First-principles data

With transition-state theory on r2SCAN+rVV10 (no better than guessing on published processes), we obtain for the initial uptake of HfCl4 after the inhibitor butyl(dimethylamino)dimethylsilane (100 Pa; a full layer wherever it stays) on clean Cu(111) vs. amorphous SiO$_{2}$ with 4.1 OH/nm² (precursor at 10 Pa) (remark: this method missed its lab check on sticking probabilities; first steps on ideal surfaces, not a film's selectivity; one patch of a glass that a learned potential made; the limits are for a further step that takes 1 s or no time; the slab has a lower form; this approach missed its lab check on selectivity; uptake on Cu(111) is rough; uptake on SiO2 may be too high) a lower bound on log10 of the ratio of uptake rates, Cu(111) to SiO$_{2}$, at 150 °C of -0.9, a lower bound on log10 of the ratio of uptake rates, Cu(111) to SiO$_{2}$, at 250 °C of -3.0, a lower bound on log10 of the ratio of uptake rates, Cu(111) to SiO$_{2}$, at 350 °C of -2.6, an orders of magnitude by which uptake on Cu(111) is faster than on SiO$_{2}$ at 150 °C, upper limit of 4.7, an orders of magnitude by which uptake on Cu(111) is faster than on SiO$_{2}$ at 250 °C, upper limit of 4.2 and an orders of magnitude by which uptake on Cu(111) is faster than on SiO$_{2}$ at 350 °C, upper limit of 4.6.